Computed values

rev-vdW-DF2 run on SiO₂(101) (α-cristobalite, 4.9 single silanols/nm²), band of the N-C stretch of CH2 bonded to C and N (mixed with the N-C stretch of CH3 bonded to N; the higher in wavenumber of 2 such; one mode per cell) at the reacting site after the step O-H* + Hf(NEtMe)4 → O-Hf(NEtMe)3* + HNEtMe, cell area 1.6 nm² (remark: not checked against measurements; the product may have lower forms) finished: infrared intensity (per cell, field normal to the surface) = 18 km/mol